Crystal	System	Theory	Remark	Ir 4f7/2 core-electron binding energy (CEBE) from EF on a scale anchored to one measured line [eV]	Binding energy offset of the iridium 4f7/2 photoemission peak from the substrate's own peak [eV]	Initial-state contribution to the Ir 4f7/2 core-level shift relative to the substrate peak [eV]	Final-state contribution to the Ir 4f7/2 core-level shift relative to the substrate peak [eV]
clean Ir(111)	surface Ir atom (bonded to H and 9 Ir, and to C of the adsorbate; level with the adsorbate-free surface's top heavy atom) beside reacted BMe3 (split into C2H6B (on Ir) and CH3 (on Ir)), surface concentration Γ = 0.98 nm⁻²	r²SCAN ΔSCF on r²SCAN+rVV10 geometries	its lab check passed, but had no case like this; other products may be lower	60.66	-0.15	-0.22	0.07